DFT results

MgS (F-43m) / GGA-PBEsol / relative energy E_rel (reference: P42/mnm structure) -19.93 meV per atom
Zr2N (No. 58) / SevenNet-0 (machine-learned potential) / relative energy E_rel (reference: P42/mnm structure) -19.21 meV per atom